## one Cl atom replacing one O atom in a-InGaZnO4 at a reduced density of 5.24 g/cm³, EF = E_CBM, μ referenced to ½Cl2 and ½O2
HSE06 (relaxed in HSE06) results
remark: a learned potential made the glass; not checked against measurements
standard deviation of the defect formation energy across sites (q = +1): 0.34 eV